Computed values

* amorphous Ga-Zn oxide (Ga:Zn = 2:1), O atom (bonded to 3 Ga; 2.64 Å from the defect) at an O vacancy holding one H (charge +1; as H on metal; the missing O was bonded to 2 Ga and 1 Zn; nearest metals Ga at 1.6 Å, Zn at 2.4 Å, Ga at 2.4 Å, Ga at 3.1 Å and Ga at 3.1 Å): r²SCAN (remark: such values missed their lab check; a learned potential made the glass) C_Q(¹⁷O) 4.91 MHz, quadrupolar asymmetry 0.44
* amorphous In-Ga-Zn oxide (In:Ga:Zn = 3:1:1), O atom (bonded to 3 In and 1 Zn; 3.50 Å from the defect) at interstitial H (charge +1; as a hydroxyl; nearest metals In at 2.6 Å, In at 2.6 Å, In at 2.6 Å, Ga at 2.7 Å and In at 2.8 Å): r²SCAN (remark: such values missed their lab check; a learned potential made the glass; includes a lasting rearrangement of the glass) C_Q(¹⁷O) 2.27 MHz, quadrupolar asymmetry 0.82
* a-In–Ga–Zn–O with cation ratio In:Ga:Zn = 1:4:1, O atom (bonded to 2 Ga and 1 Zn at 1.84 to 1.93 Å), defect-free quenched configuration #4: r²SCAN with semicore states (remark: such values missed their lab check; a learned potential made the glass) C_Q(¹⁷O) 5.14 MHz
* non-crystalline Ga-Zn oxide of metal composition Ga:Zn = 1:2, O atom (bonded to 1 Ga and 3 Zn; to 1 Ga and 2 Zn without the defect; 3.36 Å from the defect) at an O vacancy holding one H (charge -1; as H on metal; the missing O was bonded to 1 Ga and 3 Zn; nearest metals Ga at 1.8 Å, Zn at 2.1 Å, Zn at 2.2 Å, Zn at 2.8 Å and Zn at 3.2 Å): r²SCAN (remark: such values missed their lab check; a learned potential made the glass; metals trap two of the electrons, and in HSE06 such forms are almost never as stable as charge +1) C_Q(¹⁷O) 4.37 MHz, quadrupolar asymmetry 0.61